compound	space group	functional	result
Sr3SnSe4	Pmm2	r²SCAN+rVV10	nearest-neighbour bond length d(Sn–Se) 2.86 Å; nearest-neighbour bond length d(Sr–Se) 3.08 Å
La2SiO4(CN2)	P-1	r²SCAN	nearest-neighbour bond length d(C–N) 1.22 Å; nearest-neighbour bond length d(Si–O) 1.60 Å; nearest-neighbour bond length d(La–O) 2.33 Å
columbite cobalt(II) niobate	-	r²SCAN+U	nearest-neighbour bond length d(Nb–O) 1.81 Å; nearest-neighbour bond length d(Co–O) 2.07 Å
ThCu2	P6/mmm	r²SCAN	shortest Cu–Cu distance 2.52 Å; nearest-neighbour bond length d(Th–Cu) 3.06 Å
CsMgH3	R-3m	r²SCAN	nearest-neighbour bond length d(Mg–H) 1.97 Å; nearest-neighbour bond length d(Cs–H) 3.12 Å
SmPdAs	P63mc	r²SCAN	nearest-neighbour bond length d(Pd–As) 2.51 Å; nearest-neighbour bond length d(Sm–Pd) 3.09 Å